When Cl substituting for Si at the coincidence interface of C54 TiSi2(001) with two sheets of graphene (most stable site, one solute atom per 0.59 nm², matched at 1:4 surface cells, rotated by 0.1°, graphene strained by -2.8% and -3.4%, with a the shortest axis and c the longest) is calculated with r²SCAN+rVV10 (remark: an idealized interface, with no sites tried inside the graphene), the shortest Cl-Ti distance from the solute is 2.46 Å, the shortest Cl-Si distance from the solute is 2.82 Å, the shortest Cl-C distance from the solute is 3.14 Å, the Bader charge of the Cl solute is -0.75 e and the Voronoi volume of the Cl solute is 19.9 Å³.